DFT results

## Ti2CCl2 (P-3m1)
TM results
density of states within about 0.2 eV of the Fermi energy: 0.330 states/eV per atom

## Sc4Zn3Si (R-3m)
HSE06 hybrid DFT results
remark: doubtful: it includes the strain energy of another functional's geometry
enthalpy of formation: -0.48 eV/atom

## Al2TeSe4 (I4/m), -2% strain applied along the [110] axis
r2SCAN meta-GGA results
remark: without LO-TO splitting
highest phonon wavenumber at q = 0 (without LO–TO splitting): 417 cm⁻¹

## CaSnSe2 (R-3m)
DFT (PBEsol) results
B0: 53 GPa

## iron cyanamide (FeCN2) (P-6m2)
PET-OMat-S (machine-learned potential) results
enthalpy of formation: 0.19 eV/atom

## SrMgAgAl2 (Imm2)
TPSS results
atomic volume: 23.3 A^3/atom

## LaPt3Al2 (P6/mmm), under +4.5% shear between [0001] and [11-20]
r2SCAN meta-GGA results
density of states within about 0.2 eV of the Fermi energy: 0.306 states/eV per atom
strain-induced change in total energy: 8.141 meV atom⁻¹
shear stress: 3.192 GPa

## CaLa2Cu (P4/mmm)
r2SCAN meta-GGA results
remark: doubtful
⟨vF⟩: 2.792 10⁵ m/s